DFT results

[r2SCAN+rVV10] Cu(100) surface carrying 3.9 adsorbed hydrogen atoms per nm², with no termination before adsorption, 1.01 nm² cell (remark: from a provisional projection): initial-state average ICOHP of the back bonds to Cu left unbroken, for surface Cu that gains 1 added H neighbours = -0.91 eV, average back-bond ICOHP to Cu after surface modification (unbroken bonds, surface Cu with 1 added H) = -0.83 eV